Task: estimate the r²SCAN+rVV10 result for C$_{16}$H$_{13}$Br$_{4}$N [No. 2].
Answer: energy above the hull (EAH) 194 meV atom⁻¹, cohesive energy of the solid 4.85 eV/atom and mass per unit volume 2.27 g/cc